wurtzite gallium nitride in P6₃mc, vacancy-boron pair (VGa–BGa), charge -2, spin 1/2, about C1 symmetry, nucleus: Ga with 4 N at 1.93 to 1.99 Å, 4.36 Å from the atom with the most spin / DD-PBE0 on HSE06 geometries / quadrupole coupling eQVzz/h of ⁶⁹Ga: 7.72 MHz / net spin on the atom (in its Voronoi cell): 0.012 electrons
beta-gallium(III) oxide in C2/m, vacancy-nitrogen pair (VGa–NO), charge -1, spin 1/2, on the Ga site with 4 O at a mean 1.84 Å and the O site with 3 Ga at a mean 1.87 Å, about C1 symmetry, nucleus: Ga with 5 O at 1.89 to 2.05 Å, 3.69 Å from the atom with the most spin / DD-PBE0 on HSE06 geometries (remark: this charge is never the stable one) / quadrupole coupling eQVzz/h of ⁶⁹Ga: 23.0 MHz / net spin on the atom (in its Voronoi cell): 0.006 electrons